DFT results

| Compound | Symmetry | System | Method | Remark | Result |
|---|---|---|---|---|---|
| porous organosilicate glass (SiCOH) with a CH3:Si ratio of 2:3 (Si27C18O45H54 model) | - | one Kr atom, TS geometry at one supercell's bottleneck, centred 2.69 Å from the nearest atom of the empty host, with a closest Kr–H contact of 2.78 Å | r²SCAN+rVV10 | the glass is a bond-switching model | ω_harm of the guest (highest mode, fixed host) 90 cm-1; 2nd highest harmonic frequency of the guest (host atoms fixed) 30 cm-1 |
| surface reaction CHOH_ads → CH_ads + OH_ads over Ru(10-15) | - | - | optB88-vdW//rev-vdW-DF2 | not checked against measurements | reaction energy with each species adsorbed separately -1.40 eV |
| the gas-phase dissociative electron attachment e⁻ + AlH2Br → AlHBr⁻ + H | - | - | ωB97M-V//ωB97X-D3(BJ) | not checked against measurements | reaction threshold energy from thermochemistry at 0 K 1.81 eV |
| H⁻ + CH2FCHCH channel in DEA to gaseous CH2FCH=CH2 | - | parent molecule: 3-fluoropropene | CCSD(T)//ωB97X-D3(BJ) | not checked against measurements | reaction threshold energy from thermochemistry at 0 K 4.02 eV |
| Yb-doped polar orthorhombic ZrO2 (Pca2₁) with Yb on 6.25% of cation sites and charge-compensating vacancies on 1.56% of O sites | - | zero stress, single Zr30Yb2O63 SQS, single domain, axis 1 ∥ long axis, axis 3 ∥ P (fluorite reference) | HSE06 | not checked against measurements | C11 338 GPa; C22 390 GPa; C33 390 GPa; C23 130 GPa; C13 102 GPa; C12 134 GPa |
| adsorbed N2H4 on bare amorphous InGaZnO4 | - | associative (non-dissociative) adsorption at 0.86 nm⁻² | rev-vdW-DF2//r²SCAN+rVV10 | not checked against measurements; one small patch, and a learned potential made the glass | electronic adsorption energy ΔE_ads, exothermic negative -1.92 eV |
| baddeleyite (zirconia) | - | defect pair of H at an interstitial site and H at an interstitial site, charge -1, spin 1/2, about C1 symmetry, nucleus: Zr with 7 O at 2.08 to 2.26 Å, 3.24 Å from the atom with the most spin | HSE06 | hardly checked against measurements for such a metal; this charge is never the stable one; much of the isotropic part may be the PAW potential's error; the isotropic part is numerically unsure by about 3 MHz; the orbital term is left out, and may be large; the isotropic part lacks core polarization | isotropic ⁹¹Zr HFCC 22.0 MHz |
| LiTaO3 | R3c | LiNbO3-type structure, in biaxial tension in (10-10), equal strains in the plane, free along its normal | r2SCAN | - | average in-plane true stress at 0.8% biaxial strain 2.42 GPa; average in-plane true stress at 2% biaxial strain 5.78 GPa; average in-plane true stress at 4% biaxial strain 10.3 GPa |
| the gas-phase reaction YCl2I → YCl2 + I | - | - | a collision-limit estimate on CCSD(T)//PBE0-D3(BJ) | not checked against measurements | upper-bound log10 k(p→∞) at 200 °C, with k in s⁻¹ -24.9; upper-bound log10 k(p→∞) at 300 °C, with k in s⁻¹ -17.7; upper-bound log10 k(p→∞) at 400 °C, with k in s⁻¹ -12.6 |
| amorphous ZnSnO3 with one added Cu atom | - | charge q = +1, average of all cells | r²SCAN+rVV10 on r²SCAN geometries | not checked against measurements; a learned potential made the glass | energy barrier to migrate 10 Å from the most stable site 1.47 eV |
| isolated neutral Se–Ag atom pair | - | lowest electronic state found, head-on collision, vs. center-of-mass energy | scalar-relativistic LDA | not checked against measurements | classical turning point at 1000 eV 0.645 Å; classical turning point at 3000 eV 0.4628 Å |
| gaseous LaHCl2 | - | name: dichlorohydridolanthanum | ωB97M-V without VV10//ωB97X-D3(BJ) | not checked against measurements | static electronic polarizability (αxx + αyy + αzz)/3 11.6 Å3 |
| an isolated pair of neutral Mo and Lu atoms | - | lowest electronic state found | scalar-relativistic r²SCAN | - | highest occupied molecular orbital energy at a separation of 0.35 Å -3.96 eV; highest occupied molecular orbital energy at a separation of 0.4 Å -2.74 eV; highest occupied molecular orbital energy at a separation of 0.45 Å -3.90 eV; highest occupied molecular orbital energy at a separation of 0.5 Å -4.88 eV; highest occupied molecular orbital energy at a separation of 0.6 Å -4.92 eV; highest occupied molecular orbital energy at a separation of 0.7 Å -5.25 eV |
| aqueous-phase ligand substitution step [Ni(C2H3N3)(H2O)5]²⁺ + C2H3N3 ⇄ [Ni(C2H3N3)2(H2O)4]²⁺ + H2O | - | ligand, in any protonation state: 1,2,4-triazole | ωB97M-V/SMD//B3LYP-D4 with no outer waters | this method missed its lab check; the method's mean absolute error on like measurements is 8.1 log units | log K for binding at 25 °C 2.1; standard Gibbs free energy of reaction at 25 °C -12.0 kJ mol⁻¹ |
| alpha-silicon nitride | P31c, #159 | C at an interstitial site, chemical potentials referenced to the elemental phases | r²SCAN with HSE06 band edges | a lower state may be missing; not checked against measurements | formation energy with the Fermi level at midgap 6.39 eV; stable charge state q at midgap EF 0.00 e |
| W(110)/amorphous Al2O3/W(110) with an excess of 6.2 O atoms nm⁻² | - | Al atom (bonded to 5 O at 1.80 to 1.93 Å; 3.0 Å into the amorphous Al2O3 from the electrode's outer plane) in a stack | r2SCAN | one small model of the interface; the stack has a lower, rebuilt form | ground-state atoms-in-molecules (AIM) charge on Al 2.58 e; core-hole-induced increase in on-site electron occupation for bands within about 1 eV of EF 0.03 |
| YCuSb2 | P4/nmm, #129 | geometry optimized at the r²SCAN level | r²SCAN with spin–orbit coupling | - | Sharvin conductance per unit area through the (001) plane 0.173 ×10¹⁵ S/m²; Sharvin conductance per unit area through the (100) plane 0.464 ×10¹⁵ S/m²; Sharvin conductance per unit area through the (110) plane 0.407 ×10¹⁵ S/m²; Sharvin conductance per unit area through the (101) plane 0.432 ×10¹⁵ S/m²; Sharvin conductance per unit area through the (111) plane 0.394 ×10¹⁵ S/m² |
| anatase TiO2:Al,Li (1 Al replacing Ti, 1 interstitial Li, 16-formula-unit cell) | - | space group C2, fully optimized lattice, most stable atomic arrangement found, axes referred to ideal anatase with a ≤ b | LDA | the same calculation in PBEsol on the r2SCAN+rVV10 structure missed its lab check | ε∞,aa 6.58; ion-clamped dielectric constant along b 6.58; ε∞ along c 6.02 |
| initially bare Cu(110), after adsorbing 1.4 S per nm² | - | reaction 1/2 S2(g) → S(surface), 0.72 nm² cell | r²SCAN+rVV10 | this method missed its lab check | mean reaction energy between zero coverage and this coverage -2.78 eV |
| zinc-blende ZnS(110), with one H2S for each top Zn, a third of them split into SH and H | - | Hf atom (in Cl3Hf; bonded to 3 Cl, and to 3 S of the surface) of the adsorbed product of the step S-H* + HfCl4 → S-HfCl3* + HCl, coverage 0.82 per nm² | r²SCAN ΔSCF on r²SCAN+rVV10 geometries | its lab check passed, but had no case like this; the surface is metastable, as it has a lower form; its calibration, in a metal, may not carry over; the product may have lower forms; less sure, as electrons probably drifted into a level that the hole pulls down; less sure for a transition metal in a compound | Hf 4f7/2 core-electron binding energy (CEBE) from the adsorbate-free substrate's vacuum level on a scale anchored to one measured line 21.91 eV |
| gaseous SbCl2 | - | name: antimony dichloride | binary-encounter-Bethe (BEB) theory on Hartree-Fock orbitals with an ωB97M-V threshold | not checked against measurements | electron-impact TICS at 10 eV 0.238 Å²; electron-impact TICS at 12 eV 0.579 Å²; electron-impact TICS at 15 eV 1.99 Å²; electron-impact TICS at 20 eV 4.71 Å²; electron-impact TICS at 30 eV 8.04 Å²; electron-impact TICS at 50 eV 10.4 Å² |
| a single W adatom on bare Si(100), with buckled dimers (p(2×2)) | - | - | transition-state theory on r²SCAN+rVV10 | this method missed its lab check on barriers; it lies within the top layers, so is no ordinary adatom; assumes that the spin changes freely along the path | hopping rate per path in the easiest direction at 25 °C 4.5e-21 s⁻¹; hopping rate per path in the easiest direction at 100 °C 2.3e-14 s⁻¹; hopping rate per path in the easiest direction at 250 °C 1.1e-06 s⁻¹; hopping rate per path in the easiest direction at 400 °C 0.019 s⁻¹ |
| self-trapped holes (a peroxide at charge +2) in amorphous In-Zn oxide (In:Zn = 2:1) | - | on atoms within a few Å of an O site at the top of the valence band, originally bonded to Zn at 1.89 Å, In at 2.05 Å, Zn at 2.10 Å, In at 2.19 Å | HSE06 (relaxed in HSE06) | a learned potential made the glass; not checked against measurements, and a related check on crystals missed; one site in one model; includes a lasting rearrangement of the glass | correlation energy U -0.69 eV |
| Ca-doped polar orthorhombic Hf0.5Zr0.5O2 (Pca2₁) with Ca on 3.12% of cation sites and charge-compensating vacancies on 1.56% of O sites | - | single-domain (001) epitaxial film at +3% in-plane biaxial strain, single Zr16Hf15CaO63 SQS, 1 ∥ long axis, 3 ∥ polarization defined relative to the fluorite phase | PBEsol | not checked against measurements | C44 72 GPa; C55 42 GPa; C66 79 GPa |